First-principles data

Crystal  Method  Breaking Ti-N bond distance at the TS [angstrom]  Magnitude of the imaginary frequency at the transition state in the rigid-slab approximation [cm-1]  net Bader charge of the adsorbate at the transition state [e]  Zero-point energy correction to the forward activation energy [eV]
reaction Ti(N(CH3)2)2(NH)Cl2* → Ti(N(CH3)2)2Cl2* + NH* on N/Ti-terminated TiN(100)  rev-vdW-DF2  3.66  119  -1.48  -0.04